At the r2SCAN-D4//ωB97X-D3(BJ) level, electron-impact cracking of Mg(CF3)Cl gas to Mg(CF3)⁺ + Cl + 2e⁻ (remark: not checked against measurements) shows a thermochemical threshold at 0 K of 12.23 eV.